Calculated properties

When a Zn atom (neighbours O at 1.99, 2.01 and 2.01 Å; nearest metal Zn at 2.65 Å; 1.86 Å from the defect) with the most spin in its sphere at an O vacancy (charge +1; the missing O was bonded to 1 Ga and 3 Zn; nearest metals Zn at 1.8 Å, Zn at 1.9 Å, Zn at 2.6 Å, Ga at 3.0 Å and In at 3.4 Å) in amorphous form of InGaZnO$_{4}$ is calculated with r²SCAN (remark: not checked against measurements; a learned potential made the glass; the isotropic part lacks core polarization; this form is never the stable one in HSE06), the isotropic ⁶⁷Zn hyperfine coupling is 361 MHz, the principal ⁶⁷Zn hyperfine value (smallest in size) is 351 MHz, the principal ⁶⁷Zn hyperfine value (middle in size) is 352 MHz and the principal ⁶⁷Zn hyperfine value (largest in size) is 380 MHz.